Relaxed structures from a DFT study of Mg at the coincidence interface of Cu(111) with Ta-terminated rock-salt TaN(111)

They can include metastable forms and reference structures, such as a clean host or a free molecule. Learned potentials proposed many of the starting structures, and made any amorphous part.

A periodic cell (Cu90MgN27Ta36), relaxed in r2SCAN with the first 31 atoms held:
154
Lattice="8.849 2.1896 0 -6.3207 6.5687 0 -0.1344 -0.0832 24.7872" pbc="T T T"
N 7.215 2.768 20.003
N 2.068 4.055 20.027
N 5.17 4.877 20.002
N -0.067 6.263 20.035
N 3.069 7.155 19.972
N 1.239 1.227 20.11
N 4.241 1.917 20.127
N -2.952 5.534 20.111
N -0.879 3.367 20.163
Ta 1.726 5.855 21.244
Ta 2.958 0.715 21.276
Ta 5.993 1.456 21.348
Ta 3.802 3.659 21.331
Ta 0.859 2.966 21.392
Ta -4.254 4.325 21.374
Ta -1.238 5.134 21.383
Ta -6.3 6.526 21.372
Ta -2.135 2.138 21.494
Cu 2.815 2.217 23.488
Cu 1.881 4.418 23.471
Cu -4.516 6.466 23.514
Cu 0.386 6.465 23.469
Cu 2.893 6.743 23.49
Cu -1.986 6.762 23.5
Cu 0.352 1.827 23.629
Cu 7.64 2.165 23.6
Cu 5.226 2.514 23.591
Cu -0.539 4.129 23.614
Cu -2.955 4.54 23.603
Cu 4.375 4.782 23.573
Cu -2.065 2.259 23.967
Cu 3.163 3.789 0.806
Cu -0.682 5.919 0.813
Cu -5.778 5.996 0.813
Cu 1.849 5.959 0.794
Cu 1.873 1.552 0.884
Cu 4.344 1.591 0.879
Cu 0.671 3.7 0.901
Cu -3.181 6 0.883
Cu 4.4 6.065 0.875
Cu 0.484 8.117 0.89
Cu -0.679 1.534 1.033
Cu -1.903 3.814 1.034
Cu 5.599 3.796 1.018
Cu 0.587 5.23 2.898
Cu 3.113 5.235 2.889
Cu -4.475 5.26 2.94
Cu 1.844 7.418 2.892
Cu 0.609 0.839 2.983
Cu 3.112 0.859 2.986
Cu -0.656 3.043 3.004
Cu 1.878 3.033 2.957
Cu 4.357 3.031 2.99
Cu 6.89 3.02 3.006
Cu -1.947 5.265 2.991
Cu 5.626 5.254 3.003
Cu -0.701 7.405 2.953
Cu -1.949 2.31 5.026
Cu 0.596 2.298 5.024
Cu 5.627 2.296 5.044
Cu 8.173 2.286 5.012
Cu -3.216 4.519 5.036
Cu -0.675 4.515 5.011
Cu 1.851 4.504 4.981
Cu 4.355 4.503 5.022
Cu 0.584 6.682 4.979
Cu 3.114 6.692 4.968
Cu 3.108 2.312 5.081
Cu -4.471 6.692 5.063
Cu -1.959 6.705 5.059
Cu -0.677 1.545 7.04
Cu 0.597 3.764 7.033
Cu 1.866 5.968 7.039
Cu -1.932 3.791 7.056
Cu 3.076 3.784 7.132
Cu 5.607 3.771 7.053
Cu -5.731 5.937 7.1
Cu -3.222 5.968 7.146
Cu -0.69 5.984 7.073
Cu 4.355 5.973 7.065
Cu 0.583 8.104 7.069
Cu 1.842 1.576 7.154
Cu 4.368 1.587 7.17
Cu -0.645 2.978 9.026
Cu 6.855 2.994 9.015
Cu 5.634 5.274 9.036
Cu 0.573 0.765 9.175
Cu 4.308 3.109 9.2
Cu -4.456 5.194 9.247
Mg 0.611 5.237 9.223
Cu -1.92 5.257 9.157
Cu 3.143 5.264 9.208
Cu 1.856 7.432 9.184
Cu 3.111 0.838 9.261
Cu 1.821 2.984 9.257
Cu -0.693 7.494 9.271
Cu -1.961 2.267 10.858
Cu 7.749 2.194 11.25
Cu 0.453 1.929 11.29
Cu 5.365 2.569 11.32
Cu -0.424 4.165 11.32
Cu -2.824 4.539 11.272
Cu 4.487 4.857 11.297
Cu 2.943 2.295 11.364
Cu 2.019 4.491 11.422
Cu -4.394 6.53 11.351
Cu -1.884 6.794 11.361
Cu 2.99 6.807 11.381
Cu 0.484 6.545 11.469
Ta -1.951 2.348 13.325
Ta 0.206 0.155 13.457
Ta 1.019 3.064 13.537
Ta 3.905 3.703 13.538
Ta -4.095 4.542 13.482
Ta -1.148 5.266 13.529
Ta 3.099 0.87 13.556
Ta 5.997 1.523 13.57
Ta 1.818 5.944 13.697
N 5.69 3.348 14.67
N 1.458 7.804 14.731
N -0.334 1.824 14.751
N -2.402 3.967 14.752
N 3.647 5.477 14.769
N -4.497 6.201 14.806
N 2.623 2.489 14.946
N 0.393 4.62 14.906
N -1.626 6.888 14.948
Ta 2.239 4.328 15.982
Ta 0.211 6.473 15.996
Ta 7.25 2.807 16.148
Ta 3.063 7.16 16.146
Ta 1.238 1.197 16.187
Ta 4.468 2.163 16.165
Ta -0.878 3.362 16.202
Ta 5.237 4.931 16.151
Ta -2.954 5.557 16.195
N 3.101 0.866 17.186
N 1.019 3.048 17.265
N -1.107 5.266 17.258
N 3.754 3.791 17.436
N 1.737 5.875 17.495
N -0.281 7.964 17.476
N -0.028 -0.031 17.606
N -4.231 4.333 17.596
N -2.108 2.153 17.681
Ta -0.27 1.842 18.715
Ta 2.552 2.36 18.701
Ta 5.398 3.084 18.7
Ta -2.367 4.01 18.71
Ta 0.351 4.538 18.702
Ta -4.468 6.222 18.667
Ta -1.754 6.801 18.705
Ta 3.379 5.32 18.887
Ta 1.25 7.53 18.906

A slab (Cu91MgN27Ta36), relaxed in r2SCAN with the first 31 atoms held:
155
Lattice="8.849 2.1896 0 -6.3207 6.5687 0 0 0 35.55" pbc="T T F"
N 3.069 7.155 13.028
N 7.215 2.768 13.059
N 2.068 4.055 13.083
N 5.17 4.877 13.058
N -0.067 6.263 13.091
N 1.239 1.227 13.166
N 4.241 1.917 13.184
N -0.879 3.367 13.219
N -2.952 5.534 13.167
Ta 1.726 5.855 14.301
Ta -3.363 7.284 14.332
Ta 0.859 2.966 14.448
Ta 3.802 3.659 14.387
Ta -1.238 5.134 14.439
Ta 4.595 6.515 14.43
Ta -0.328 8.025 14.405
Ta 2.549 8.716 14.428
Ta 6.714 4.328 14.551
Cu 2.815 2.217 16.544
Cu 1.881 4.418 16.527
Cu 0.386 6.465 16.525
Cu 2.893 6.743 16.546
Cu 5.226 2.514 16.648
Cu 4.375 4.782 16.629
Cu -4.516 6.466 16.57
Cu -1.986 6.762 16.557
Cu 0.352 1.827 16.685
Cu 7.64 2.165 16.657
Cu -0.539 4.129 16.67
Cu -2.955 4.54 16.66
Cu -2.065 2.259 17.023
Mg -2.702 5.87 4.288
Ta 0.17 0.126 6.508
Ta -1.966 2.331 6.482
Ta -4.085 4.519 6.521
Ta 3.105 0.91 6.594
Ta 5.985 1.545 6.571
Ta 1.001 3.049 6.6
Ta 3.911 3.748 6.607
Ta -1.099 5.253 6.605
Ta 1.843 5.981 6.757
N -0.324 1.812 7.817
N 5.663 3.31 7.758
N -2.408 3.969 7.824
N -4.499 6.21 7.813
N 1.413 7.852 7.813
N 3.691 5.486 7.869
N 2.616 2.483 7.983
N 0.356 4.547 7.979
N -1.608 6.898 7.973
Ta 2.226 4.329 8.98
Ta 0.232 6.44 9.002
Ta 1.23 1.187 9.226
Ta 4.458 2.154 9.241
Ta 7.258 2.842 9.229
Ta 5.256 4.921 9.24
Ta -2.961 5.566 9.212
Ta 3.067 7.176 9.181
Ta -0.884 3.356 9.277
N 3.087 0.853 10.232
N 1.027 3.048 10.309
N -1.113 5.273 10.302
N 3.739 3.798 10.469
N 1.747 5.873 10.517
N -0.263 7.954 10.489
N 4.622 6.536 10.633
N 2.51 8.727 10.662
N 6.736 4.341 10.784
Ta 2.559 2.366 11.748
Ta 5.394 3.075 11.749
Ta -4.456 6.23 11.725
Ta -1.744 6.813 11.75
Ta -0.267 1.847 11.774
Ta -2.358 4.015 11.766
Ta 0.355 4.543 11.751
Ta 3.381 5.316 11.928
Ta 1.244 7.534 11.946
Cu 1.717 5.871 18.647
Cu 1.74 1.466 18.728
Cu 4.213 1.503 18.72
Cu 3.03 3.703 18.651
Cu -0.814 5.831 18.661
Cu -3.315 5.909 18.729
Cu 4.267 5.971 18.726
Cu 0.358 8.029 18.738
Cu 2.94 8.096 18.665
Cu 0.534 3.616 18.751
Cu -0.81 1.447 18.878
Cu -2.035 3.725 18.882
Cu 5.47 3.706 18.862
Cu 2.98 5.141 20.748
Cu 0.476 0.751 20.833
Cu 2.983 0.762 20.818
Cu 1.741 2.944 20.801
Cu 4.226 2.94 20.826
Cu 0.454 5.141 20.759
Cu -4.608 5.159 20.791
Cu -2.075 5.168 20.84
Cu -0.827 7.316 20.797
Cu 1.716 7.327 20.754
Cu 6.763 2.933 20.857
Cu -0.79 2.952 20.861
Cu 5.499 5.157 20.854
Cu 1.713 4.406 22.845
Cu 0.453 6.594 22.846
Cu 2.978 6.588 22.84
Cu -2.078 2.213 22.899
Cu 0.458 2.21 22.889
Cu 2.975 2.211 22.889
Cu 5.5 2.209 22.886
Cu 8.042 2.204 22.875
Cu -3.344 4.41 22.887
Cu -0.809 4.413 22.881
Cu 4.232 4.402 22.874
Cu -4.6 6.588 22.887
Cu -2.078 6.601 22.893
Cu -0.815 1.479 24.945
Cu -2.079 3.676 24.946
Cu 0.449 3.674 24.934
Cu 2.97 3.675 24.935
Cu 5.499 3.674 24.944
Cu -0.812 5.867 24.937
Cu 1.712 5.863 24.918
Cu 4.238 5.863 24.933
Cu 2.978 8.045 24.935
Cu 0.448 8.051 24.933
Cu 1.712 1.48 24.951
Cu 4.238 1.486 24.953
Cu -3.342 5.864 24.952
Cu 0.446 0.741 27
Cu 2.973 0.746 27.007
Cu -0.818 2.935 26.996
Cu 1.707 2.936 26.998
Cu 4.233 2.938 27
Cu 6.763 2.936 26.996
Cu -4.611 5.123 26.999
Cu -2.079 5.127 27.001
Cu 0.447 5.126 26.99
Cu 2.971 5.127 26.99
Cu 5.5 5.127 26.997
Cu -0.817 7.316 26.999
Cu 1.708 7.314 26.99
Cu -2.084 2.204 29.037
Cu 0.444 2.202 29.039
Cu 2.972 2.203 29.044
Cu 5.5 2.205 29.039
Cu 8.028 2.202 29.037
Cu -3.346 4.393 29.04
Cu -0.817 4.393 29.038
Cu 1.708 4.393 29.035
Cu 4.236 4.394 29.038
Cu -4.612 6.581 29.044
Cu -2.082 6.583 29.044
Cu 0.446 6.582 29.036
Cu 2.972 6.581 29.036

A slab (Cu91MgN27Ta36), relaxed in r2SCAN with the first 31 atoms held:
155
Lattice="8.849 2.1896 0 -6.3207 6.5687 0 0 0 35.55" pbc="T T F"
N 3.069 7.155 13.028
N 7.215 2.768 13.059
N 2.068 4.055 13.083
N 5.17 4.877 13.058
N -0.067 6.263 13.091
N 1.239 1.227 13.166
N 4.241 1.917 13.184
N -0.879 3.367 13.219
N -2.952 5.534 13.167
Ta 1.726 5.855 14.301
Ta -3.363 7.284 14.332
Ta 0.859 2.966 14.448
Ta 3.802 3.659 14.387
Ta -1.238 5.134 14.439
Ta 4.595 6.515 14.43
Ta -0.328 8.025 14.405
Ta 2.549 8.716 14.428
Ta 6.714 4.328 14.551
Cu 2.815 2.217 16.544
Cu 1.881 4.418 16.527
Cu 0.386 6.465 16.525
Cu 2.893 6.743 16.546
Cu 5.226 2.514 16.648
Cu 4.375 4.782 16.629
Cu -4.516 6.466 16.57
Cu -1.986 6.762 16.557
Cu 0.352 1.827 16.685
Cu 7.64 2.165 16.657
Cu -0.539 4.129 16.67
Cu -2.955 4.54 16.66
Cu -2.065 2.259 17.023
Mg -0.533 3.684 4.293
Ta 0.18 0.135 6.484
Ta -1.966 2.31 6.482
Ta -4.056 4.531 6.487
Ta 3.128 0.883 6.581
Ta 6.023 1.569 6.608
Ta 1.048 3.045 6.606
Ta 3.924 3.754 6.612
Ta -1.111 5.29 6.606
Ta 1.833 5.963 6.709
N -0.308 1.802 7.81
N 5.657 3.315 7.781
N -2.407 3.986 7.811
N 3.671 5.538 7.824
N -4.486 6.205 7.803
N 1.478 7.814 7.811
N 2.637 2.47 7.982
N 0.381 4.567 7.965
N -1.622 6.9 7.982
Ta 2.25 4.338 8.994
Ta 0.232 6.444 9
Ta 1.238 1.178 9.218
Ta 7.27 2.826 9.227
Ta -0.882 3.352 9.245
Ta 5.243 4.944 9.226
Ta -2.966 5.557 9.223
Ta 3.102 7.188 9.201
Ta 4.452 2.153 9.255
N 3.091 0.852 10.236
N 1.026 3.047 10.293
N -1.107 5.264 10.293
N 3.746 3.803 10.478
N 1.749 5.879 10.515
N -0.259 7.949 10.491
N 4.628 6.529 10.664
N 2.507 8.733 10.674
N 6.734 4.344 10.761
Ta 2.553 2.366 11.746
Ta 5.398 3.071 11.745
Ta 0.358 4.54 11.747
Ta -4.458 6.23 11.728
Ta -1.74 6.807 11.748
Ta -0.265 1.854 11.77
Ta -2.353 4.015 11.765
Ta 3.379 5.318 11.937
Ta 1.243 7.531 11.946
Cu 1.712 5.861 18.648
Cu 1.737 1.456 18.728
Cu 4.21 1.494 18.72
Cu 3.026 3.693 18.651
Cu -0.818 5.821 18.661
Cu -3.32 5.899 18.731
Cu 4.263 5.961 18.729
Cu 0.354 8.019 18.736
Cu 2.937 8.086 18.667
Cu 0.53 3.605 18.751
Cu -0.814 1.437 18.878
Cu -2.039 3.716 18.884
Cu 5.467 3.697 18.861
Cu 2.973 5.124 20.749
Cu 0.47 0.734 20.833
Cu 2.977 0.746 20.819
Cu 1.734 2.927 20.801
Cu 4.22 2.924 20.826
Cu -4.614 5.143 20.793
Cu 0.447 5.124 20.76
Cu -2.082 5.152 20.842
Cu -0.833 7.299 20.796
Cu 1.709 7.31 20.755
Cu -0.797 2.935 20.862
Cu 6.757 2.916 20.856
Cu 5.492 5.141 20.856
Cu 1.703 4.384 22.846
Cu 0.444 6.572 22.846
Cu 2.969 6.566 22.841
Cu -2.086 2.191 22.9
Cu 0.45 2.188 22.89
Cu 2.966 2.189 22.89
Cu 5.491 2.187 22.885
Cu 8.033 2.181 22.875
Cu -3.353 4.388 22.889
Cu -0.818 4.39 22.883
Cu 4.223 4.38 22.875
Cu -4.609 6.566 22.888
Cu -2.086 6.579 22.894
Cu -0.826 1.451 24.946
Cu -2.09 3.649 24.948
Cu 0.439 3.647 24.936
Cu 2.959 3.648 24.936
Cu 5.489 3.647 24.945
Cu -0.823 5.84 24.938
Cu 1.701 5.836 24.919
Cu 4.227 5.836 24.934
Cu 0.437 8.024 24.933
Cu 2.967 8.018 24.935
Cu 1.701 1.453 24.952
Cu 4.228 1.459 24.954
Cu -3.353 5.836 24.953
Cu 0.434 0.711 27
Cu -0.83 2.904 26.997
Cu 1.695 2.905 26.999
Cu 4.221 2.908 27.002
Cu 6.751 2.905 26.997
Cu -4.623 5.093 27
Cu -2.091 5.097 27.002
Cu 0.435 5.095 26.991
Cu 2.959 5.096 26.991
Cu 5.488 5.097 26.998
Cu -3.359 7.284 27.009
Cu -0.83 7.286 27
Cu 1.696 7.283 26.991
Cu 0.431 2.169 29.04
Cu 2.959 2.171 29.045
Cu 5.488 2.172 29.04
Cu 8.016 2.169 29.038
Cu -3.359 4.361 29.041
Cu -0.83 4.36 29.039
Cu 1.696 4.36 29.037
Cu 4.223 4.362 29.039
Cu 6.752 4.36 29.038
Cu -4.625 6.548 29.045
Cu 0.433 6.549 29.037
Cu 2.96 6.549 29.037
Cu -2.094 6.55 29.044

A slab (Cu91MgN27Ta36), relaxed in r2SCAN with the first 31 atoms held:
155
Lattice="8.849 2.1896 0 -6.3207 6.5687 0 0 0 35.55" pbc="T T F"
N 3.069 7.155 13.028
N 7.215 2.768 13.059
N 2.068 4.055 13.083
N 5.17 4.877 13.058
N -0.067 6.263 13.091
N 1.239 1.227 13.166
N 4.241 1.917 13.184
N -0.879 3.367 13.219
N -2.952 5.534 13.167
Ta 1.726 5.855 14.301
Ta -3.363 7.284 14.332
Ta 0.859 2.966 14.448
Ta 3.802 3.659 14.387
Ta -1.238 5.134 14.439
Ta 4.595 6.515 14.43
Ta -0.328 8.025 14.405
Ta 2.549 8.716 14.428
Ta 6.714 4.328 14.551
Cu 2.815 2.217 16.544
Cu 1.881 4.418 16.527
Cu 0.386 6.465 16.525
Cu 2.893 6.743 16.546
Cu 5.226 2.514 16.648
Cu 4.375 4.782 16.629
Cu -4.516 6.466 16.57
Cu -1.986 6.762 16.557
Cu 0.352 1.827 16.685
Cu 7.64 2.165 16.657
Cu -0.539 4.129 16.67
Cu -2.955 4.54 16.66
Cu -2.065 2.259 17.023
Mg 0.436 6.625 4.388
Ta 0.18 0.138 6.474
Ta -1.931 2.359 6.458
Ta -4.039 4.54 6.482
Ta 3.116 0.879 6.57
Ta 1.003 3.048 6.585
Ta 3.922 3.761 6.623
Ta -1.116 5.247 6.578
Ta 5.998 1.582 6.665
Ta 1.844 5.954 6.773
N -0.304 1.812 7.817
N 5.684 3.381 7.753
N -2.398 3.989 7.82
N 3.699 5.536 7.824
N -4.495 6.213 7.804
N 1.483 7.825 7.825
N 2.612 2.46 7.971
N 0.394 4.578 7.963
N -1.637 6.869 7.97
Ta 2.265 4.314 8.997
Ta 0.211 6.453 9.007
Ta 1.246 1.185 9.226
Ta 4.464 2.149 9.202
Ta 7.266 2.837 9.22
Ta 5.242 4.946 9.232
Ta -2.968 5.572 9.231
Ta 3.109 7.181 9.202
Ta -0.873 3.365 9.27
N 3.105 0.871 10.235
N 1.033 3.052 10.3
N -1.106 5.272 10.305
N 3.757 3.784 10.478
N 1.749 5.875 10.514
N -0.269 7.96 10.492
N 4.628 6.523 10.67
N 2.5 8.731 10.666
N 6.736 4.342 10.758
Ta -4.46 6.225 11.721
Ta -0.265 1.851 11.77
Ta 2.55 2.363 11.753
Ta 5.401 3.073 11.752
Ta -2.356 4.011 11.767
Ta 0.362 4.54 11.754
Ta -1.742 6.81 11.753
Ta 3.376 5.316 11.932
Ta 1.242 7.532 11.941
Cu 1.717 5.872 18.647
Cu 1.74 1.467 18.728
Cu 4.213 1.504 18.72
Cu 3.03 3.704 18.651
Cu -0.814 5.832 18.661
Cu -3.315 5.91 18.729
Cu 4.267 5.973 18.726
Cu 0.358 8.031 18.738
Cu 2.94 8.097 18.665
Cu 0.534 3.618 18.751
Cu -0.811 1.449 18.879
Cu -2.035 3.726 18.881
Cu 5.469 3.708 18.862
Cu 2.98 5.142 20.748
Cu 0.476 0.753 20.833
Cu 2.983 0.764 20.818
Cu 1.74 2.946 20.801
Cu 4.226 2.942 20.827
Cu 0.454 5.143 20.76
Cu -4.608 5.161 20.791
Cu -2.075 5.17 20.84
Cu -0.827 7.317 20.797
Cu 1.716 7.329 20.755
Cu 6.762 2.934 20.857
Cu -0.791 2.954 20.861
Cu 5.498 5.159 20.854
Cu 1.712 4.408 22.845
Cu 0.452 6.596 22.846
Cu 2.978 6.59 22.84
Cu -2.078 2.215 22.899
Cu 0.458 2.212 22.889
Cu 2.974 2.212 22.89
Cu 5.499 2.211 22.886
Cu 8.042 2.206 22.875
Cu -3.344 4.412 22.887
Cu -0.81 4.415 22.881
Cu 4.232 4.404 22.874
Cu -4.601 6.59 22.887
Cu -2.078 6.603 22.893
Cu -0.816 1.48 24.946
Cu -2.08 3.678 24.946
Cu 0.449 3.676 24.935
Cu 2.969 3.677 24.936
Cu 5.499 3.676 24.945
Cu -0.813 5.869 24.937
Cu 1.711 5.865 24.918
Cu 4.237 5.865 24.933
Cu 2.977 8.047 24.935
Cu 0.447 8.053 24.934
Cu 1.711 1.482 24.951
Cu 4.238 1.488 24.954
Cu -3.343 5.865 24.952
Cu 0.445 0.743 27
Cu 2.973 0.747 27.008
Cu -0.818 2.936 26.996
Cu 1.706 2.937 26.998
Cu 4.232 2.94 27.001
Cu 6.763 2.937 26.996
Cu -4.612 5.125 26.999
Cu -2.08 5.129 27.001
Cu 0.446 5.128 26.99
Cu 2.97 5.128 26.99
Cu 5.499 5.129 26.997
Cu -0.818 7.318 26.999
Cu 1.708 7.315 26.99
Cu -2.085 2.205 29.037
Cu 0.443 2.203 29.039
Cu 2.971 2.205 29.044
Cu 5.5 2.206 29.039
Cu 8.028 2.203 29.037
Cu -3.347 4.395 29.04
Cu -0.818 4.394 29.038
Cu 1.708 4.394 29.036
Cu 4.235 4.396 29.038
Cu -4.613 6.582 29.044
Cu -2.082 6.585 29.044
Cu 0.446 6.583 29.036
Cu 2.972 6.583 29.036

A slab (Cu90MgN27Ta36), relaxed in r2SCAN with the first 31 atoms held:
154
Lattice="8.849 2.1896 0 -6.3207 6.5687 0 0 0 35.55" pbc="T T F"
N 3.069 7.155 13.028
N 7.215 2.768 13.059
N 2.068 4.055 13.083
N 5.17 4.877 13.058
N -0.067 6.263 13.091
N 1.239 1.227 13.166
N 4.241 1.917 13.184
N -0.879 3.367 13.219
N -2.952 5.534 13.167
Ta 1.726 5.855 14.301
Ta -3.363 7.284 14.332
Ta 0.859 2.966 14.448
Ta 3.802 3.659 14.387
Ta -1.238 5.134 14.439
Ta 4.595 6.515 14.43
Ta -0.328 8.025 14.405
Ta 2.549 8.716 14.428
Ta 6.714 4.328 14.551
Cu 2.815 2.217 16.544
Cu 1.881 4.418 16.527
Cu 0.386 6.465 16.525
Cu 2.893 6.743 16.546
Cu 5.226 2.514 16.648
Cu 4.375 4.782 16.629
Cu -4.516 6.466 16.57
Cu -1.986 6.762 16.557
Cu 0.352 1.827 16.685
Cu 7.64 2.165 16.657
Cu -0.539 4.129 16.67
Cu -2.955 4.54 16.66
Cu -2.065 2.259 17.023
Ta -1.978 2.303 6.521
Ta 0.159 0.088 6.575
Ta 3.088 0.849 6.601
Ta 5.977 1.526 6.602
Ta 0.983 3.017 6.599
Ta 3.878 3.715 6.604
Ta -4.106 4.515 6.575
Ta -1.149 5.229 6.599
Ta 1.818 5.952 6.774
N -0.336 1.804 7.841
N 5.626 3.289 7.779
N -2.413 3.963 7.849
N 0.333 4.526 7.948
N 3.699 5.427 7.874
N -4.493 6.202 7.873
N 1.366 7.849 7.863
N 2.627 2.464 7.967
N -1.633 6.894 7.968
Ta 2.203 4.312 8.975
Ta 0.198 6.402 8.979
Ta 3.036 7.124 9.124
Ta 1.233 1.215 9.25
Ta 4.442 2.146 9.25
Ta 7.23 2.854 9.25
Ta -0.886 3.349 9.29
Ta 5.263 4.9 9.251
Ta -2.935 5.56 9.262
N 3.08 0.85 10.248
N 1.025 3.059 10.327
N -1.096 5.264 10.325
N 3.732 3.793 10.464
N 1.741 5.875 10.493
N -0.268 7.944 10.478
N 4.598 6.544 10.6
N 2.521 8.703 10.609
N 6.735 4.345 10.804
Ta 5.39 3.071 11.747
Ta -4.461 6.225 11.73
Ta -0.267 1.829 11.765
Ta 2.562 2.365 11.756
Ta -2.378 4.015 11.762
Ta 0.363 4.546 11.765
Ta -1.742 6.815 11.756
Ta 3.386 5.316 11.922
Ta 1.242 7.538 11.934
Cu 1.718 5.882 18.646
Cu 1.741 1.476 18.729
Cu 4.214 1.513 18.721
Cu 3.031 3.713 18.651
Cu -0.813 5.842 18.663
Cu -3.314 5.92 18.729
Cu 4.269 5.983 18.722
Cu 0.357 8.041 18.741
Cu 2.94 8.107 18.662
Cu 0.536 3.628 18.752
Cu -0.809 1.459 18.88
Cu -2.032 3.735 18.88
Cu 5.469 3.717 18.862
Cu 2.982 5.158 20.745
Cu 0.478 0.767 20.833
Cu 2.986 0.779 20.821
Cu 1.744 2.961 20.801
Cu 4.227 2.957 20.828
Cu -4.606 5.176 20.788
Cu -2.073 5.185 20.84
Cu 0.456 5.158 20.759
Cu -0.826 7.332 20.8
Cu 1.717 7.344 20.753
Cu -0.788 2.97 20.86
Cu 6.763 2.95 20.858
Cu 5.5 5.176 20.852
Cu 1.716 4.427 22.842
Cu 0.453 6.614 22.849
Cu 2.979 6.61 22.836
Cu -2.076 2.237 22.895
Cu 0.463 2.231 22.885
Cu 2.979 2.231 22.893
Cu 5.5 2.229 22.888
Cu 8.042 2.224 22.871
Cu -3.342 4.434 22.888
Cu -0.807 4.436 22.882
Cu 4.234 4.425 22.87
Cu -4.597 6.608 22.889
Cu -2.076 6.621 22.902
Cu -0.813 1.504 24.934
Cu -2.078 3.705 24.947
Cu 0.452 3.699 24.928
Cu 2.973 3.701 24.932
Cu 5.501 3.699 24.937
Cu -0.812 5.893 24.949
Cu 1.714 5.887 24.915
Cu 4.239 5.889 24.929
Cu 0.448 8.074 24.933
Cu 2.98 8.07 24.928
Cu 1.717 1.504 24.952
Cu 4.241 1.508 24.966
Cu -3.338 5.89 24.965
Cu 0.445 0.771 26.986
Cu 2.985 0.768 27.041
Cu -0.817 2.961 26.982
Cu 1.704 2.966 26.988
Cu 4.233 2.963 26.997
Cu 6.767 2.964 26.982
Cu 5.502 5.15 26.986
Cu -4.606 5.152 26.996
Cu -2.078 5.166 27.033
Cu 0.446 5.156 26.986
Cu 2.972 5.154 26.989
Cu -0.825 7.339 27.03
Cu 1.714 7.344 26.98
Cu -2.074 2.241 29.031
Cu 0.447 2.217 29.033
Cu 8.015 2.233 29.031
Cu 2.946 2.271 29.036
Cu 5.518 2.279 29.029
Cu -3.366 4.38 29.032
Cu -0.786 4.383 29.028
Cu 1.708 4.431 29.037
Cu 4.229 4.416 29.04
Cu -4.66 6.601 29.035
Cu 0.494 6.612 29.026
Cu 2.982 6.606 29.037
Mg -2.081 6.612 29.586
